Computed values

DFT-PBEsol run on Cl₅Rb₂STa [I4mm] finished: c33 = 18.15 GPa, c44 = 7.45 GPa, ν (Hill average) = 0.276, longitudinal sound velocity v_l (polycrystalline) = 2.440 km/s, polycrystalline shear wave velocity = 1.357 km/s, elastic Debye temperature θ_D = 148.5 K
DFT-PBEsol run on BaBr₆Ir [R-3m] finished: c33 = 68.11 GPa, c44 = 19.87 GPa, ν (Hill average) = 0.329, longitudinal sound velocity v_l (polycrystalline) = 2.554 km/s, polycrystalline shear wave velocity = 1.289 km/s, elastic Debye temperature θ_D = 140.3 K